Simulation summary

We ran DFT (PBEsol) on the (1 1 0) facet of EuHg [Pm-3m] (13.4 Å thick film) and found that its nearest-neighbor distance averaged over all atoms is 3.238 Å, its geometric slab thickness excluding atomic radii is 10.75 Å and its minimum atomic pair distance r_min is 3.203 Å.